Simulation summary

Task: estimate the HISS result for antisite O on the N sublattice (ON) in sinoite (disilicon dinitride oxide) (total magnetic moment 0 μB for q = +1 and 1 μB for q = 0) (remark: one charge is never the lowest (negative U); from an extrapolated curve; such values missed their lab check).
Answer: E(q = 0, Req of q = +1) − E(q = 0, Req of q = 0) 3.28 eV

Task: estimate the HSE06 on r2SCAN geometries result for an O atom (bonded to 3 Zn; 2.94 Å from the defect) at interstitial H (charge +1; as a hydroxyl; nearest metals Zn at 2.3 Å, Zn at 2.4 Å, In at 2.7 Å, Zn at 2.9 Å and Zn at 3.2 Å) in amorphous In-Zn oxide (In:Zn = 1:3) (remark: such values missed their lab check; a learned potential made the glass; includes a lasting rearrangement of the glass).
Answer: ¹⁷O quadrupole coupling C_Q (eQV_zz/h) -4.12 MHz

Task: estimate the DFT-r2SCAN result for a Cl interstitial defect (Cl_i) in tungsten silicide [I4/mmm, no. 139] (most favorable position, Cl surrounded by 2 W and 6 Si atoms, with respect to Cl in gaseous Cl2) (remark: not checked against measurements).
Answer: E_sol (no ZPE) 8.88 eV and solution energy E_sol including zero-point energy 8.94 eV

Task: estimate the DD-PBE0 on HSE06 geometries result for Mg on In's site next to a vacancy of P in zinc-blende InP [F-43m] (charge +1, spin 1/2, about C3v symmetry, nucleus: In with 4 P at 2.55 to 2.59 Å, 4.02 Å from the atom with the most spin, mean of 6 alike) (remark: this charge is never the stable one).
Answer: atomic spin population (Voronoi partitioning) 0.006 electrons